Simulation summary

Crystal; System; Method; Remark; Fermi-referenced W 4f7/2 XPS binding energy calibrated to a single measured peak [eV]; W 4f7/2 binding energy shift relative to the substrate peak [eV]; Initial-state part of BE(W 4f7/2) − BE(substrate W 4f7/2) [eV]; W 4f7/2 core-level shift from the substrate line (final-state part only) [eV]
clean (110) surface of tungsten; "surface W atom (bonded to 10 W, and to 2 C of the adsorbate; 0.1 Å above the adsorbate-free surface's top heavy atom; one of 2 alike) beside intact adsorbed PhSH, adsorbed at an areal density of 0.88/nm²"; r²SCAN ΔSCF on r²SCAN+rVV10 geometries; "its lab check passed, but had no case like this; at best metastable, as a reacted form is lower"; 31.21; -0.18; -0.06; -0.12